Computed values

HfSTe (P2/m)
functional: DFT (LDA)
remark: doubtful: it includes the strain energy of another functional's geometry
E_form: -1.2 eV atom⁻¹

Ag2 K2 Se4 Ti1 (C222, #21), Ba atom occupying a K lattice site, 1 out of 8
functional: DFT (PBEsol)
remark: doubtful: the moment doesn't fit the electron count, so bands are partly filled on this k-mesh
total spin magnetic moment of the cell: 0.552 μ_B
highest spin magnetic moment among all atomic sites: 0.114 μ_B

Ag4 Al1 (I4/m, #87), (110)-oriented surface, 13.5 Å thick film
functional: DFT (r2SCAN)
E_vac − EF: 4.1 eV

Cd1 Hg2 Te4 Zn1 (P-42m, #111), Ga atom occupying a Zn lattice site, 1 out of 4
functional: DFT (r2SCAN)
remark: doubtful
ΔE_sub: 0.7 eV

Ca2 Se4 Sn1 (Pbam, #55), Sb atom occupying a Se lattice site (next to 4 Ca and 1 Sn), 1 out of 16
functional: DFT (PBEsol)
calculated occupied-unoccupied gap: 0.000 eV

GeSi7 (R-3m), As substituting for Si (next to 6 Si), 1 in 28
functional: DFT (LDA)
average DOS within approximately ±0.4 eV of the Fermi level: 0.448 states/eV per atom

Mg2Cd3S3Se2 (Cm)
functional: hybrid DFT (HSE06)
calculated largest gap near EF: 1.923 eV
calculated occupied-unoccupied gap: 1.923 eV

tantalum digermanide (P3212, #153), Ni atom occupying a Ge lattice site, 1 out of 18
functional: AM05
remark: doubtful: it includes the strain energy of another functional's geometry
ΔE_sub: 0.2 eV